Rh$_4$BiP$_3$S$_4$ in P1, P1 order with 42% unlike pairs | MS0 (remark: doubtful: it includes the strain energy of another functional's geometry) | formation energy from the elements -0.60 eV atom⁻¹
Ca$_2$BiPO$_6$ in Cmc2$_1$ | PBEsol | formation energy from the elements -2.61 eV atom⁻¹